First-principles data

With vdW-DF-cx, we obtain for NiRhCo2 (P3m1, No. 156) (on the lattice of RuRhCo2) a net magnetization of 1.2 μB/atom.
With PBE+D3, we obtain for GeSSe (P3m1, No. 156) (-1.6% biaxial strain in the (0001) plane) a lowest Γ-point phonon frequency excluding acoustic modes (imaginary reported as negative) of 110.7 1/cm.